First-principles data

metallic rhodium (space group Fm-3m), tungsten impurity atom on the (111) facet, unreconstructed, with the B step (close-packed, with a triangular microfacet), on the vicinal (332) surface with terraces 12.3 Å wide, one W per 8.0 Å of step, with W as an adatom on the terrace, in an hcp hollow by DFT-PBEsol → height relative to the unrelaxed terrace 1.62 angstrom, nearest W–Rh separation 2.29 angstrom
copper (space group Fm-3m), magnesium impurity atom on the (100) facet, unreconstructed, with the step along [011], on the vicinal (9 -1 1) surface with terraces 11.4 Å wide, one Mg per 7.6 Å of step, with Mg in place of a top-layer Cu atom in the terrace's middle by DFT-PBEsol → height relative to the unrelaxed terrace 0.37 angstrom, nearest Mg–Cu separation 2.62 angstrom